* AlN (aluminium nitride), antimony substitutional on nitrogen (SbN), charge +2, spin 1, about Cs symmetry, nucleus: N with 4 Al at 1.85 to 1.92 Å, 3.15 Å from the atom with the most spin, mean of 2 alike: HSE06 hybrid DFT isotropic hyperfine parameter A_iso of ¹⁴N 6.30 MHz, nitrogen-14 anisotropic hyperfine parameter (A∥ − a)/2 2.60 MHz, ¹⁴N quadrupole coupling constant e²qQ/h -0.37 MHz, η_EFG 0.69, N↑ − N↓ in the atom's Voronoi cell 0.097 electrons, s-orbital spin population in the atom's PAW sphere 0.005 electrons
* hydroxylated wurtzite-structure ZnO(10-10) slab with 3.0 on-top OH, 3.0 bridging OH and 3.0 H2O per nm², reaction O-H* + ZnEt2 → O-ZnEt* + C2H6 (first ligand exchange), A = 1.34 nm² per surface cell: transition-state theory on rev-vdW-DF2//r2SCAN+rVV10 (remark: r2SCAN+rVV10 missed its lab check on barriers) log10[k(100 °C)/s⁻¹], starting from the adsorbed state 6.7, log10[k(200 °C)/s⁻¹], starting from the adsorbed state 8.1, log10[k(300 °C)/s⁻¹], starting from the adsorbed state 9.1, log10[k(400 °C)/s⁻¹], starting from the adsorbed state 9.7
* o-hafnium dioxide (Pca2_1), vacancy–silicon defect pair (VO–SiHf), q = +1, 4-coordinate O site, point group C1: PBEsol at r2SCAN's lattice ⟨d(Si–O)⟩ over 3 O neighbors of the defect Si 1.785 Å
* elementary step SiH3CH3* ⟶ CH3* + SiH3* on NbSi2(10-12) (Si termination) precovered with 3.9 N(CH3)2/nm², in-plane cell area 1.53 nm²: harmonic transition-state theory on r2SCAN+rVV10//rev-vdW-DF2 (remark: the same calculation in rev-vdW-DF2 missed its lab check on clean surfaces' barriers; an adsorbed state may be short-lived; the surface itself rearranges; the layer rearranges into a higher form than its reference, and a lower one may exist) decadic logarithm of the forward rate coefficient in s⁻¹ at 200 °C -10.1, decadic logarithm of the forward rate coefficient in s⁻¹ at 300 °C -6.6, decadic logarithm of the forward rate coefficient in s⁻¹ at 400 °C -4.2
* a-InGaZnO4 obtained at a quenching rate of 3 K ps⁻¹, O atom (bonded to 2 In, 1 Ga and 1 Zn; to 1 In, 1 Ga and 1 Zn without the defect; 2.43 Å from the defect) at an O vacancy holding one H (charge -1; as H on metal; the missing O was bonded to 3 Ga; nearest metals Ga at 1.7 Å, Ga at 2.0 Å, Ga at 2.2 Å, Ga at 3.0 Å and Zn at 3.3 Å): LAK on r2SCAN geometries (remark: such values missed their lab check; a learned potential made the glass; metals trap two of the electrons, and in HSE06 such forms are almost never as stable as charge +1) NQCC C_Q for ¹⁷O 2.52 MHz
* a-SiO2 surface at a coverage of 4.1 OH/nm², band of the bend of OH bonded to Si (the higher in wavenumber of 2 such; one mode per cell) at the reacting site after the step O-H* + SiMe3(OMe) → O-SiMe2(OMe)* + CH4, in-plane cell area of 1.5 nm²: DFT (PBEsol) (remark: not checked against measurements; one small patch, and a learned potential made the glass; the product may have lower forms; rough, from few k-points) sum of the two in-plane components of the infrared intensity per cell 240 km/mol
* rutile stannic oxide, hydrogen–gallium defect pair (H_i–Ga_Sn), charge +1, spin 1/2, about C1 symmetry, nucleus: Sn with 6 O at 2.06 to 2.08 Å, 4.67 Å from the atom with the most spin: PBEsol on HSE06 geometries (remark: the isotropic part lacks core polarization) isotropic ¹¹⁹Sn hyperfine coupling constant A_iso 29.5 MHz, ¹¹⁹Sn dipolar hyperfine coupling T (A∥ = a_iso + 2T) 0.40 MHz
* SiHCl3(ad) → SiHCl2(ad) + Cl(ad) on RuSi(110) (CsCl prototype, Ru/Si-terminated) with Ru precoverage 16.5 nm⁻², in-plane cell area 0.97 nm²: harmonic transition-state theory on RPBE//rev-vdW-DF2 (remark: the program warned about an electronic state; the saddle is mainly another motion than the bond's breaking; further bonds break past the saddle) log10 of the fraction of gas-phase collisions with the surface that lead to reaction at 300 °C -9.3
* pre-reaction complex of the gas-phase ligand exchange GaF3 + SiCl(CH3)3 → GaClF2 + SiF(CH3)3, spin-zero state: ωB97M-V//ωB97X-D3(BJ) (remark: not checked against measurements) H(298 K) − ΣH(free reactants, 298 K) -81.1 kJ mol⁻¹
* bare CoSi2(111), ending in a Si-Co-Si trilayer, ordered monolayer of the phosphonic acid C4H11O3P (R-PO(OH)2 → RPO3H* + ½ H2, R = butyl), molecular coverage 4.1 nm⁻², 2 per periodic cell: BEEF-vdW on rev-vdW-DF2 geometries (remark: not checked against measurements; a packing that reacted further is lower, so the layer may not last) SAM formation energy per molecule vs the unfunctionalized surface and gas-phase precursor (negative if exothermic) -1.94 eV
* amorphous indium-tin-zinc oxide with a cation ratio of In:Sn:Zn = 1:1:1: r2SCAN meta-GGA (remark: a learned potential made the glass) mean bond length between In and O 2.192 Å, mean bond length between Sn and O 2.079 Å, mean bond length between Zn and O 2.036 Å
* t-phase HfO2 (P42/nmc) with 6.25 cation % La filled layer by layer into adjacent cation planes stacked along [010] of the polar phase and compensating vacancies at 1.56% of the O positions, no applied stress or strain, modeled with a Hf30La2O63 cell: HSE06 hybrid DFT (remark: not checked against measurements; the tetragonal cell is distorted, and is tetragonal only on average) calculated band gap (counting any defect levels) 5.78 eV
* H/Ge(100)-(2×1) (1 ML, one H per dimer atom), surface Ge atom (bonded to H and 2 Ge, and to N of the adsorbate; level with the adsorbate-free surface's top heavy atom) beside reacted NF3 (split into F2N (on Ge) and F (on Ge)), 0.78 nm⁻² coverage: HSE06 ΔSCF on r2SCAN+rVV10 geometries (remark: a 3p hole stands in for the 3d one; other products may be lower) Ge 3d5/2 core-level binding energy (CLBE, from the surface's pre-adsorption vacuum level, aligned to one measured peak) 34.24 eV, Ge 3d5/2 relative binding energy (substrate line set to zero) 0.54 eV
* bixbyite indium sesquioxide, molybdenum–aluminum defect pair (MoIn–AlIn), charge +2, spin 1/2, on the In site with 6 O at a mean 2.18 Å and the In site with 6 O at a mean 2.19 Å, about C1 symmetry, nucleus: In with 6 O at 2.11 to 2.27 Å, 3.34 Å from the atom with the most spin: r2SCAN on HSE06 geometries (remark: the isotropic part lacks core polarization) ¹¹⁵In isotropic hyperfine constant 302 MHz, axial component of the ¹¹⁵In hyperfine tensor, (A∥ − a_iso)/2 4.58 MHz
* Si(100)-2×1 fully terminated by H–Si–Si–H dimers, reaction Si-H* + AlMe3 → Si-Me* + AlHMe2 (ligand's swap with surface hydrogen), in-plane supercell area of 1.18 nm²: transition-state theory on HSE06-D3(BJ)//r2SCAN+rVV10 with a ωB97M-V cluster correction (remark: not checked against measurements) log10(r/s⁻¹) per free site from the gas at 1 Torr and 100 °C -8.2, log10(r/s⁻¹) per free site from the gas at 1 Torr and 200 °C -6.6, log10(r/s⁻¹) per free site from the gas at 1 Torr and 300 °C -5.5, log10(r/s⁻¹) per free site from the gas at 1 Torr and 400 °C -4.7, base-10 log of the elementary-step rate constant, in s⁻¹, from the adsorbed initial state at 100 °C -2.6, base-10 log of the elementary-step rate constant, in s⁻¹, from the adsorbed initial state at 200 °C 0.4
* amorphous In-Zn oxide (In:Zn = 2:1), O atom (neighbours In at 2.07 Å (which has 5 O), In at 2.10 Å (5 O), In at 2.13 Å (5 O); 2.63 Å from the defect) at an O vacancy (charge 0; the missing O was bonded to 3 In and 1 Zn; nearest metals In at 1.6 Å, In at 2.1 Å, In at 2.4 Å, Zn at 2.7 Å and In at 3.7 Å), 1 eV broadening, energy scale calibrated to ZnO's measured peak: r2SCAN with a full core hole (remark: not checked against measurements; a learned potential made the glass; it may ionize in a larger cell) O K-edge σ_abs at peak 1 of 3 1.00 Mb, O K-edge absorption cross section at the 2nd of 3 peaks 0.69 Mb, σ_abs at the 3rd of 3 O K-edge peaks 0.42 Mb
* an extra Cl atom in amorphous Ta50N32O18, in one cell, at the highest saddle of the easiest endless path, with nearby atoms Ta 2.30, Ta 2.33, Ta 2.45, N 2.48, N 2.62, Ta 2.65, Ta 2.90 Å away: r2SCAN meta-GGA (remark: a learned potential made the glass; no mode is imaginary here, as the unstable one also moves the host) ω_min of the three Cl vibrational modes in the frozen-host approximation 116 1/cm, vibrational wavenumber of Cl in the frozen host (intermediate of three modes) 355 1/cm, highest of the three normal-mode frequencies of chlorine in a rigid host 440 1/cm
* Co substituting for Cu at the coincidence interface of Al-terminated θ-CuAl2(001) with TiN(001), one solute atom per 0.72 nm², matched at 1:4 surface cells, rotated by 0°, TiN strained by 0.3% and 0.3%: r2SCAN meta-GGA (remark: not checked against measurements; an idealized interface, with no sites tried inside the TiN) energy of segregation to the TiN free surface created by fracture, from a substitutional site in bulk CuAl2 (negative if exothermic) 4.26 eV
* Si3N4 (trisilicon tetranitride), N PKA, β-Si3N4, 3-fold-axis site, 3-coordinated (Si), 182 atoms at 0 K, PKA along hexagonal [-0.96 1 -0.04 0.97], 15° from the nearest bonded-neighbour direction, 0.5 Å impact parameter on the Si atom 1.7 Å ahead, single MD trajectory, ER = 42.8 eV: RPBE on r2SCAN geometries (remark: not checked against measurements) stored defect energy after relaxation 8.27 eV
* InAs (F-43m), under a constant hydrostatic tension of 2 GPa, in shear on (111) along [11-2], other stresses relaxed, stress and strain counted from the hydrostatic state: HSE06 on r2SCAN geometries (remark: on a coarse k-mesh that may miss the band edges) band gap at the r2SCAN maximum stress 0.14 eV
* RuF5 + HBr → RuBrF4 + HF (gas-phase protonolysis): ωB97X-D3(BJ) S(TS) − ΣS(separated reactants) at 298 K and 1 bar, quartet path -148.6 J/(mol K), zero-point energy correction to the enthalpy of activation relative to separated reactants, quartet pathway 1.3 kJ mol⁻¹
* Hf2Si2O5N2 with an amorphous structure, reaction Hf-O + HCl → Hf-Cl + H-O of one molecule with one Hf-O bond, one typical scissile bond (2.22 Å), attack at Hf bearing 4 O and 2 N, leaving-group O attached to 1 Si and 2 Hf at 93° and 135° to the scissile bond: rev-vdW-DF2 on r2SCAN+rVV10 geometries (remark: the same calculation in r2SCAN+rVV10 missed its lab check on reaction energies; a learned potential made the glass; other bonds change too; the search is unsure in glasses with a metal; the molecule splits at another bond first) reaction energy ΔE referenced to the isolated molecule and the bare glass, negative if favorable 0.05 eV
* Ta2AlC (P6_3/mmc), N bound to the Ta vacancy, 3 Al and 1 Ta around the N atom, energy to form the vacancy counted, N2 gas as the N source, removed Ta placed in a pure Ta reservoir: RPBE on rescaled r2SCAN geometries (remark: not checked against measurements; a site further from the vacancy may bind it more) heat of solution without zero-point correction 2.72 eV, solution energy including r2SCAN zero-point energy 2.76 eV
* gaseous Co(acac)(C4H6)⁺, quartet, cation of: (acetylacetonato)(butadiene)cobalt: ωB97X-D3(BJ) (remark: a ground state's spin is unsure) E_ZPE 5.486 eV
* splitting of C2H5* into CH3* and CH2* on the Ni2Al3(10-11) surface with aluminum as the outermost layer: harmonic transition-state theory on RPBE//rev-vdW-DF2 decadic logarithm of the forward rate coefficient in s⁻¹ at 200 °C -6.7, decadic logarithm of the forward rate coefficient in s⁻¹ at 300 °C -3.2, decadic logarithm of the forward rate coefficient in s⁻¹ at 400 °C -0.7, log10 of the reverse rate coefficient in s⁻¹ per surface site at 300 °C, for unit coverages of the reacting species -8.2
* TiSi2 (Cmcm), free-standing 2.25 nm thick (010) film, 16 atomic layers, both faces Si-terminated and cut 1.99 Å above the next Ti layer: PBEsol on rescaled r2SCAN geometries DOS at EF 0.415 states/(eV atom)
* HfN (hafnium mononitride) (Fm-3m), Cl bound to the N vacancy, 6 Hf and 12 N around the Cl atom, energy to form the vacancy counted, Cl2 gas as the Cl source, removed N placed in a pure N reservoir: r2SCAN+rVV10 on rescaled r2SCAN geometries (remark: not checked against measurements) heat of solution without zero-point correction 5.41 eV, solution energy including r2SCAN zero-point energy 5.46 eV
* Al substituting for Si at the (211) twin boundary in C11b MoSi2, areal solute density 1/0.85 nm⁻²: r2SCAN meta-GGA (remark: not checked against measurements) solute segregation energy to the free surface of MoSi2, substitutional bulk reference, no migration to another surface site after cleavage (negative favours segregation) 0.08 eV
* amorphous ternary oxide containing indium and zinc in a mole ratio of 1 to 2, In atom (bonded to 6 O at 2.15 to 2.27 Å), quenched structure 7, no defects: r2SCAN with semicore states (remark: such values missed their lab check, which had only other elements; a learned potential made the glass) ¹¹⁵In quadrupolar coupling constant C_Q 102 MHz
* A-lanthanum(III) oxide, silicon substitutional on lanthanum (SiLa), charge 0, spin 1/2, about Cs symmetry, nucleus: La with 7 O at 2.35 to 2.76 Å, 4.06 Å from the atom with the most spin, mean of 2 alike: HSE06 hybrid DFT (remark: hardly checked against measurements for such a metal; this charge is never the stable one; probably depends on the cell's size; the orbital term is left out, and may be large; the isotropic part lacks core polarization) eigenvalue of the ¹³⁹La hyperfine interaction tensor with the smallest absolute value 12.4 MHz, intermediate-magnitude principal value of the HFC tensor A(¹³⁹La) 12.9 MHz, lanthanum-139 principal hyperfine constant Azz (largest in magnitude) 13.3 MHz
* Pca2₁ HfO2 with 12.5% Gd on cation sites and 6.25% F on anion sites, zero stress, one Hf28Gd4O60F4 special quasirandom structure (SQS): DFT-LDA (remark: not checked against measurements) orientationally averaged ε∞ 4.95
* rutile cell of 16 TiO2 formula units in which 1 Dy and 1 Ta occupy Ti sites, lowest-energy arrangement identified, zero stress, space group Cm (No. 8): DD-PBE0 on r2SCAN+rVV10 geometries (remark: not checked against measurements; the rutile cell can't hold a distortion that may lower it; 4f levels left out) calculated band gap 3.07 eV